Calculated properties

Hf$_{2}$Ni$_{2}$Ir$_{4}$B (I4/mmm) by r2SCAN -> unscreened free-electron (Drude) plasma energy 2.81 eV, minimum Drude plasma frequency over polarization directions 2.14 eV, lowest plasmon frequency 14.52 eV, solar absorptivity of the opaque material 46 %, luminous transmittance T$_{lum}$ for a 10 nm thin film 14 %, hyperbolic window width 0.00 eV
Ti$_{3}$Pd$_{2}$Al$_{3}$ (Immm) by r2SCAN -> unscreened free-electron (Drude) plasma energy 2.60 eV, minimum Drude plasma frequency over polarization directions 2.14 eV, lowest plasmon frequency 15.32 eV, plasmonic quality factor −ε$_{1}$/ε$_{2}$ at 633 nm 0.05, solar absorptivity of the opaque material 42 %, luminous transmittance T$_{lum}$ for a 10 nm thin film 23 %
BaLa$_{2}$In$_{3}$ (P4/mmm) by r2SCAN -> unscreened free-electron (Drude) plasma energy 3.37 eV, minimum Drude plasma frequency over polarization directions 2.73 eV, lowest plasmon frequency 9.76 eV, plasmonic quality factor −ε$_{1}$/ε$_{2}$ at 633 nm 0.23, solar absorptivity of the opaque material 40 %, luminous transmittance T$_{lum}$ for a 10 nm thin film 25 %
Zr$_{10}$WSb$_{5}$ (I422) by r2SCAN -> unscreened free-electron (Drude) plasma energy 2.28 eV, minimum Drude plasma frequency over polarization directions 1.51 eV, lowest plasmon frequency 17.57 eV, solar absorptivity of the opaque material 45 %, luminous transmittance T$_{lum}$ for a 10 nm thin film 26 %, hyperbolic window width 0.00 eV
Sc3Ni7Ga2 (R-3m) by r2SCAN -> unscreened free-electron (Drude) plasma energy 3.37 eV, minimum Drude plasma frequency over polarization directions 2.65 eV, lowest plasmon frequency 13.49 eV, plasmonic quality factor −ε$_{1}$/ε$_{2}$ at 633 nm 0.45, solar absorptivity of the opaque material 37 %, luminous transmittance T$_{lum}$ for a 10 nm thin film 27 %
Zr2Co3Sn (P63/mmc) by r2SCAN -> unscreened free-electron (Drude) plasma energy 1.56 eV, minimum Drude plasma frequency over polarization directions 1.51 eV, lowest plasmon frequency 16.97 eV, solar absorptivity of the opaque material 41 %, luminous transmittance T$_{lum}$ for a 10 nm thin film 18 %, hyperbolic window width 0.00 eV
Sr$_{2}$NiAs$_{3}$ (Fmmm) by r2SCAN -> unscreened free-electron (Drude) plasma energy 2.79 eV, minimum Drude plasma frequency over polarization directions 1.22 eV, lowest plasmon frequency 13.33 eV, solar absorptivity of the opaque material 57 %, luminous transmittance T$_{lum}$ for a 10 nm thin film 29 %, hyperbolic window width 0.00 eV
LaPdGa$_{5}$ (P4/mmm) by r2SCAN -> unscreened free-electron (Drude) plasma energy 5.57 eV, minimum Drude plasma frequency over polarization directions 4.58 eV, lowest plasmon frequency 13.57 eV, plasmonic quality factor −ε$_{1}$/ε$_{2}$ at 633 nm 0.35, solar absorptivity of the opaque material 33 %, luminous transmittance T$_{lum}$ for a 10 nm thin film 17 %
Cu$_{2}$Al$_{3}$ (R-3m) by r2SCAN -> unscreened free-electron (Drude) plasma energy 7.11 eV, minimum Drude plasma frequency over polarization directions 5.51 eV, lowest plasmon frequency 16.11 eV, plasmonic quality factor −ε$_{1}$/ε$_{2}$ at 633 nm 0.77, solar absorptivity of the opaque material 22 %, luminous transmittance T$_{lum}$ for a 10 nm thin film 15 %
Ir$_{3}$PtGa$_{4}$ (P4/mmm) by r2SCAN -> unscreened free-electron (Drude) plasma energy 6.06 eV, minimum Drude plasma frequency over polarization directions 5.73 eV, lowest plasmon frequency 20.48 eV, plasmonic quality factor −ε$_{1}$/ε$_{2}$ at 633 nm 0.20, solar absorptivity of the opaque material 40 %, luminous transmittance T$_{lum}$ for a 10 nm thin film 35 %
Ba$_{2}$GaAsP (Pmmn) by r2SCAN+rVV10 -> unscreened free-electron (Drude) plasma energy 3.38 eV, minimum Drude plasma frequency over polarization directions 1.23 eV, lowest plasmon frequency 10.49 eV, interband threshold energy E$_{ib}$ 0.67 eV, solar absorptivity of the opaque material 64 %, luminous transmittance T$_{lum}$ for a 10 nm thin film 51 %
Fe$_{2}$MnAl (F-43m) by r2SCAN -> unscreened free-electron (Drude) plasma energy 5.50 eV, lowest plasmon frequency 16.46 eV, plasmonic quality factor −ε$_{1}$/ε$_{2}$ at 633 nm 0.04, solar absorptivity of the opaque material 41 %, luminous transmittance T$_{lum}$ for a 10 nm thin film 29 %, average interband contribution to Im(ε) in the 800–2500 nm range 25
PdPtZnAl (F-43m) by r2SCAN -> unscreened free-electron (Drude) plasma energy 8.16 eV, lowest plasmon frequency 19.32 eV, plasmonic quality factor −ε$_{1}$/ε$_{2}$ at 633 nm 1.7, solar absorptivity of the opaque material 25 %, luminous transmittance T$_{lum}$ for a 10 nm thin film 54 %, average interband contribution to Im(ε) in the 800–2500 nm range 9.3
BaPd5As3 (Cmcm) by r2SCAN -> unscreened free-electron (Drude) plasma energy 2.47 eV, minimum Drude plasma frequency over polarization directions 2.05 eV, lowest plasmon frequency 12.41 eV, plasmonic quality factor −ε$_{1}$/ε$_{2}$ at 633 nm 0.18, solar absorptivity of the opaque material 44 %, luminous transmittance T$_{lum}$ for a 10 nm thin film 31 %
ScCoCuAl (F-43m) by r2SCAN -> unscreened free-electron (Drude) plasma energy 4.14 eV, lowest plasmon frequency 14.95 eV, plasmonic quality factor −ε$_{1}$/ε$_{2}$ at 633 nm 0.14, solar absorptivity of the opaque material 44 %, luminous transmittance T$_{lum}$ for a 10 nm thin film 35 %, average interband contribution to Im(ε) in the 800–2500 nm range 35
BaRuAuP (P4/nmm) by r2SCAN -> unscreened free-electron (Drude) plasma energy 3.47 eV, minimum Drude plasma frequency over polarization directions 1.81 eV, lowest plasmon frequency 12.05 eV, solar absorptivity of the opaque material 52 %, luminous transmittance T$_{lum}$ for a 10 nm thin film 39 %, hyperbolic window width 0.00 eV
Ca$_{3}$Au$_{4}$Al$_{4}$ (Immm) by r2SCAN -> unscreened free-electron (Drude) plasma energy 4.42 eV, minimum Drude plasma frequency over polarization directions 4.00 eV, lowest plasmon frequency 12.81 eV, plasmonic quality factor −ε$_{1}$/ε$_{2}$ at 633 nm 0.49, solar absorptivity of the opaque material 38 %, luminous transmittance T$_{lum}$ for a 10 nm thin film 36 %
Y$_{5}$Ni$_{3}$ (P6$_{3}$/mcm) by r2SCAN -> unscreened free-electron (Drude) plasma energy 2.50 eV, minimum Drude plasma frequency over polarization directions 2.10 eV, lowest plasmon frequency 11.91 eV, plasmonic quality factor −ε$_{1}$/ε$_{2}$ at 633 nm 0.08, solar absorptivity of the opaque material 39 %, luminous transmittance T$_{lum}$ for a 10 nm thin film 25 %
Ta$_{3}$AsSe$_{3}$ (P6$_{3}$/m) by r2SCAN -> unscreened free-electron (Drude) plasma energy 1.64 eV, minimum Drude plasma frequency over polarization directions 1.25 eV, lowest plasmon frequency 20.94 eV, solar absorptivity of the opaque material 58 %, luminous transmittance T$_{lum}$ for a 10 nm thin film 35 %, hyperbolic window width 0.00 eV
Sr2RhInN (P4/mmm) by r2SCAN -> unscreened free-electron (Drude) plasma energy 5.00 eV, minimum Drude plasma frequency over polarization directions 4.33 eV, lowest plasmon frequency 11.24 eV, plasmonic quality factor −ε$_{1}$/ε$_{2}$ at 633 nm 1.1, solar absorptivity of the opaque material 37 %, luminous transmittance T$_{lum}$ for a 10 nm thin film 46 %
Mg$_{4}$IrAu$_{3}$ (P4/mmm) by r2SCAN -> unscreened free-electron (Drude) plasma energy 6.45 eV, minimum Drude plasma frequency over polarization directions 6.26 eV, lowest plasmon frequency 14.64 eV, plasmonic quality factor −ε$_{1}$/ε$_{2}$ at 633 nm 1.3, solar absorptivity of the opaque material 22 %, luminous transmittance T$_{lum}$ for a 10 nm thin film 24 %
LaPd$_{5}$Ge$_{2}$ (Immm) by r2SCAN -> unscreened free-electron (Drude) plasma energy 3.42 eV, minimum Drude plasma frequency over polarization directions 3.02 eV, lowest plasmon frequency 12.80 eV, plasmonic quality factor −ε$_{1}$/ε$_{2}$ at 633 nm 0.25, solar absorptivity of the opaque material 40 %, luminous transmittance T$_{lum}$ for a 10 nm thin film 27 %
Nb$_{12}$PdGa$_{3}$ (Pmmm) by r2SCAN -> unscreened free-electron (Drude) plasma energy 2.95 eV, minimum Drude plasma frequency over polarization directions 2.44 eV, lowest plasmon frequency 19.58 eV, plasmonic quality factor −ε$_{1}$/ε$_{2}$ at 633 nm 0.25, solar absorptivity of the opaque material 34 %, luminous transmittance T$_{lum}$ for a 10 nm thin film 17 %
ZrNbMn (I4mm) by r2SCAN -> unscreened free-electron (Drude) plasma energy 3.56 eV, minimum Drude plasma frequency over polarization directions 2.70 eV, lowest plasmon frequency 17.77 eV, plasmonic quality factor −ε$_{1}$/ε$_{2}$ at 633 nm 0.23, solar absorptivity of the opaque material 37 %, luminous transmittance T$_{lum}$ for a 10 nm thin film 20 %
ScCoAs$_{2}$ (P4/nmm) by r2SCAN -> unscreened free-electron (Drude) plasma energy 4.30 eV, minimum Drude plasma frequency over polarization directions 2.96 eV, lowest plasmon frequency 19.03 eV, plasmonic quality factor −ε$_{1}$/ε$_{2}$ at 633 nm 0.43, solar absorptivity of the opaque material 38 %, luminous transmittance T$_{lum}$ for a 10 nm thin film 29 %
Pt$_{12}$In$_{3}$Ga (P4/mmm) by r2SCAN -> unscreened free-electron (Drude) plasma energy 4.19 eV, minimum Drude plasma frequency over polarization directions 3.64 eV, lowest plasmon frequency 22.73 eV, solar absorptivity of the opaque material 39 %, luminous transmittance T$_{lum}$ for a 10 nm thin film 11 %, hyperbolic window width 0.00 eV
Au2InGa3 (P-4m2) by r2SCAN -> unscreened free-electron (Drude) plasma energy 7.35 eV, lowest plasmon frequency 13.62 eV, plasmonic quality factor −ε$_{1}$/ε$_{2}$ at 633 nm 0.19, solar absorptivity of the opaque material 25 %, luminous transmittance T$_{lum}$ for a 10 nm thin film 13 %, hyperbolic window width 0.00 eV
Sr$_{2}$CaAu$_{2}$ (P4/mbm) by r2SCAN -> unscreened free-electron (Drude) plasma energy 2.95 eV, lowest plasmon frequency 8.09 eV, plasmonic quality factor −ε$_{1}$/ε$_{2}$ at 633 nm 1.0, solar absorptivity of the opaque material 34 %, luminous transmittance T$_{lum}$ for a 10 nm thin film 48 %, hyperbolic window width 0.00 eV
NbAu$_{8}$ (I4/mmm) by r2SCAN -> unscreened free-electron (Drude) plasma energy 5.42 eV, minimum Drude plasma frequency over polarization directions 4.89 eV, plasmonic quality factor −ε$_{1}$/ε$_{2}$ at 633 nm 0.63, solar absorptivity of the opaque material 32 %, luminous transmittance T$_{lum}$ for a 10 nm thin film 29 %, hyperbolic window width 0.00 eV
FeCo4 (C2/m) by r2SCAN -> unscreened free-electron (Drude) plasma energy 7.62 eV, minimum Drude plasma frequency over polarization directions 7.44 eV, lowest plasmon frequency 15.52 eV, plasmonic quality factor −ε$_{1}$/ε$_{2}$ at 633 nm 0.12, solar absorptivity of the opaque material 31 %, luminous transmittance T$_{lum}$ for a 10 nm thin film 26 %
TiNbPdCu (P4mm) by r2SCAN -> unscreened free-electron (Drude) plasma energy 4.22 eV, minimum Drude plasma frequency over polarization directions 3.59 eV, lowest plasmon frequency 11.88 eV, plasmonic quality factor −ε$_{1}$/ε$_{2}$ at 633 nm 0.02, solar absorptivity of the opaque material 41 %, luminous transmittance T$_{lum}$ for a 10 nm thin film 17 %
La$_{2}$Ir$_{3}$CuSb$_{4}$ (P-4m2) by r2SCAN -> unscreened free-electron (Drude) plasma energy 3.85 eV, minimum Drude plasma frequency over polarization directions 2.41 eV, lowest plasmon frequency 15.43 eV, solar absorptivity of the opaque material 49 %, luminous transmittance T$_{lum}$ for a 10 nm thin film 36 %, hyperbolic window width 0.00 eV